PBE predicts that CuCoNiGe2 (Pm, #6) (superlattice with a 4 + 4 repeat) has a calculated density of 8.250 g/cm³, a nearest-neighbor distance averaged over all atoms of 2.431 Å, a cell parameter a of 6.755 Å, a unit-cell parameter b of 3.874 Å, a c of 10.04 Å and a β angle of the conventional unit cell of 90.14 deg.